Calculated properties

r2SCAN+U run on Na₂MnF₄ in No. 55 (remark: the magnetic order is undecided) finished: net moment = 0.00 μB per atom
r2SCAN meta-GGA run on Ba₅CoMn₃O₁₁ in No. 160 (remark: the magnetic order is undecided) finished: net moment = 0.00 μB per atom
DFT (PBE) run on Ta₂NbSi in No. 62 finished: net moment = 0.00 μB per atom
DFT (PBE) run on La₂YSe₃Cl₃ in No. 189 finished: net moment = 0.00 μB per atom
r2SCAN meta-GGA run on Fe₇Sb in No. 229 finished: net moment = 2.33 μB per atom
r2SCAN+rVV10 run on AuInSe₂ in No. 113 finished: net moment = 0.00 μB per atom
r2SCAN meta-GGA run on CsLiSO₄ in No. 159 finished: net moment = 0.00 μB per atom
r2SCAN+U run on FeBrCl₂ in No. 12 finished: net moment = 0.00 μB per atom
r2SCAN meta-GGA run on Li3Y2Ni2Sb3 in P3m1 finished: net moment = 0.00 μB per atom
r2SCAN+rVV10 run on RbInBr₂ in No. 62 finished: net moment = 0.00 μB per atom
r2SCANh run on sulvanite-type Cu₃NbTe₄ in No. 215 finished: net moment = 0.00 μB per atom
r2SCAN meta-GGA run on CuF₂ in No. 61 finished: net moment = 0.00 μB per atom
r2SCAN meta-GGA run on MgZrRuIn in No. 216 finished: net moment = 0.00 μB per atom
r2SCAN+rVV10 run on La₃Cu₃As₄ in No. 166 finished: net moment = 0.00 μB per atom
r2SCAN meta-GGA run on ordered K₀.₅Na₀.₅Ta₀.₅Nb₀.₅O₃ in No. 148 finished: net moment = 0.00 μB per atom
r2SCAN+U run on Ba2MnTcO6 in P63/mmc finished: net moment = 0.00 μB per atom
DFT (PBE) run on YHfFe4 in F-43m finished: net moment = 1.06 μB per atom
r2SCAN meta-GGA run on Cu₂SnTe₃ in No. 44 finished: net moment = 0.00 μB per atom
r2SCAN meta-GGA run on CuInSiS₄ in No. 82 finished: net moment = 0.00 μB per atom
r2SCAN meta-GGA run on RbReO₄ in No. 141 finished: net moment = 0.00 μB per atom
r2SCAN+rVV10 run on Na₃AlS₃ in No. 5 finished: net moment = 0.00 μB per atom
rev-vdW-DF2 run on GeBr₄ in No. 217 finished: net moment = 0.00 μB per atom
r2SCAN+rVV10 run on CaFeGe in P4/nmm finished: net moment = 0.00 μB per atom
DFT (PBE) run on Re3S2Br2Cl3 in C2/m finished: net moment = 0.00 μB per atom
HSE06 hybrid DFT run on NaCu₃S₂ in No. 164 finished: net moment = 0.00 μB per atom
r2SCAN meta-GGA run on MnFeSe₂ in No. 115 finished: net moment = 0.00 μB per atom
DFT (PBE) run on MgNb2Co3Sb3 in P3m1 finished: net moment = 0.00 μB per atom
vdW-DF3-opt2 run on LaMgO in No. 129 finished: net moment = 0.00 μB per atom
DFT (PBE) run on NbGeSb in No. 129 finished: net moment = 0.00 μB per atom
r2SCAN+rVV10 run on LiTiP2S6 in P312 finished: net moment = 0.00 μB per atom
r2SCANh run on NaMnO₂ in No. 141 finished: net moment = 0.00 μB per atom
r2SCAN meta-GGA run on AgAlO₂ in No. 33 finished: net moment = 0.00 μB per atom